Calculated properties

DFT (r2SCAN) gives three-coordinated Si defect (2 × Si, 1 × O neighbors) near the interface of Si(001) with SiO₂ (1.2 Å into the Si from interface 1, total charge +1, reaction: Si-H + H in a bond of the channel → bare Si + H2) (remark: one path at one site in one model; the reactants have a lower arrangement; the same calculation in HSE06 missed its lab check) an initial-state energy EIS referenced to an isolated neutral DB, H₂(g) and a hole at the silicon valence band edge of -0.45 eV.